When WSbBi (space group No. 12) is calculated with HSE06, the calculated band-gap energy is 0.00 eV.
When InRuMg (space group No. 38) (-3.6% biaxial strain in the (001) plane) is calculated with r2SCAN, the calculated band-gap energy is 0.00 eV.
When Ag2Se (space group Cmcm) is calculated with B1WC, the calculated band-gap energy is 1.48 eV. Experiment gives Ag2Se (β) a band gap of 0.07 eV.
We ran r2SCAN+D3(BJ) on HfW2S5Te (space group No. 156) and found that its calculated band-gap energy is 0.00 eV.